DFT results

Within HSE06, TiW2 [No. 194] is found to have a bulk modulus of 234 GPa.